Simulation summary

rubidium neodymium tetraphosphate (RbNdP4O12) (C2/c), temp. 600 K
functional: DFT-r2SCAN
lattice heat conductivity: 0.92 W/(m·K)
kL (no isotope scattering): 0.92 W/(m·K)
lattice thermal conductivity including grain-boundary scattering (100 nm grains): 0.89 W/(m·K)
lattice thermal diffusivity (D_lat): 0.37 mm²/s
volumetric specific heat at constant volume: 2.52 MJ/(m³ K)
anharmonic phonon line width in % of frequency (heat-capacity-weighted average): 6.7